Calculated properties

crystal  symmetry  system  method  average distance from Hf to its 7 nearest neighbors [Å]  average distance from Zr to its 7 nearest neighbors [Å]
HfZrGe2  No. 11  (4+4) SL  DFT-r2SCAN  2.814  2.823